DFT results

[WC] Nb2Cu [P63/mmc]: calculated band gap E_g = 0.0 eV
[PET-OMat-S+D3(BJ) (machine-learned potential)] C20H13Br2N [P-1]: E_f = 0.0 eV/atom
[SevenNet-l3i5 (machine-learned potential)] Li3VS3Te [R3m]: mean atomic volume = 27 A^3/atom
[PET-OMat-S (machine-learned potential)] CrCoPt6 [P4mm], (001) biaxial strain, ε = +1%: strain energy = 1.987 meV per atom, mean in-plane normal stress in the tension-positive convention = 2.145 GPa
[DFT-PBEsol] ZnMn2TiO6 [R3], (0001) biaxial strain, ε = +1.5%: total magnetic moment per atom = 0.2 μB per atom
[MS1] B2 IrAl, +3% strain along [110], no Poisson relaxation: strain energy = 15.56 meV per atom, σ_uniaxial (tensile > 0) = 11.87 GPa
[PET-OMat-S (machine-learned potential)] EuAuZn2Ge [I4mm]: mean atomic volume = 20 A^3/atom
[DFT-PBEsol] Y3ZnGa2 [I4/mmm], (001) biaxial strain, ε = +3%: mean atomic volume = 22 A^3/atom